First-principles data

[r2SCAN+rVV10 shifted to the HSE06 gap] Cs3BiCl6 [C2/c]: refractive index n for 589 nm light polarised at 7° to the c axis = 1.83, nb(589 nm) = 1.83, principal refractive index at 589 nm (axis close to the bc-plane normal) = 1.84; vs experiment: refractive index = 1.734 (at 589 nm, least principal value)